First-principles data

[PBEsol ΔSCF on r2SCAN+rVV10 geometries] amorphous SiO2 with a surface OH density of 4.1 nm⁻², Si atom (in C6H16NSi; bonded to 2 H and N, and to O of the surface) of reacted SiH3(NiPr2) (split into C6H16NSi (on O) and H (on Si)), coverage 0.69 per nm² (remark: not checked against measurements; one small patch, and a learned potential made the glass; the surface is metastable, as it has a lower form; other products may be lower): core-level Si 2p3/2 binding-energy shift (relative to Si bonded to 3 H and N in gaseous SiH3(NiPr2)) = 1.00 eV
[PBEsol ΔSCF on r2SCAN+rVV10 geometries] clean α-Al2O3(0001) surface, Si atom (in Cl5Si2; bonded to 2 Cl and Si, and to 3 O of the surface) of reacted Si2Cl6 (split into Cl5Si2 (on Al and O) and Cl (on Al)), coverage 0.73 per nm² (remark: not checked against measurements; other products may be lower): core-level Si 2p3/2 binding-energy shift (relative to Si bonded to 3 Cl and Si in gaseous Si2Cl6) = -1.38 eV
[r2SCAN ΔSCF on r2SCAN+rVV10 geometries] amorphous HfO2 with a surface OH density of 6.7 nm⁻², Si atom (bonded to 3 H and N) of intact adsorbed SiH3(NiPr2), coverage 0.84 per nm² (remark: not checked against measurements; one small patch, and a learned potential made the glass): core-level Si 2p3/2 binding-energy shift (relative to Si bonded to 3 H and N in gaseous SiH3(NiPr2)) = -0.76 eV, initial-state part of the Si 2p3/2 shift (relative to Si bonded to 3 H and N in gaseous SiH3(NiPr2)) = 0.57 eV, final-state (screening) part of the Si 2p3/2 shift (relative to Si bonded to 3 H and N in gaseous SiH3(NiPr2)) = -1.33 eV
[r2SCAN ΔSCF on r2SCAN+rVV10 geometries] Si(100)-(2×1), with one H on each dimer atom, Si atom (in C3H9Si; bonded to 3 C, and to Si of the surface) of the adsorbed product of the step Si-H* + SiMe3(NMe2) → Si-SiMe3* + HNMe2, coverage 0.85 per nm² (remark: not checked against measurements; the product may have lower forms): core-level Si 2p3/2 binding-energy shift (relative to Si bonded to N and 3 C in gaseous SiMe3(NMe2)) = -1.36 eV, initial-state part of the Si 2p3/2 shift (relative to Si bonded to N and 3 C in gaseous SiMe3(NMe2)) = 0.60 eV, final-state (screening) part of the Si 2p3/2 shift (relative to Si bonded to N and 3 C in gaseous SiMe3(NMe2)) = -1.96 eV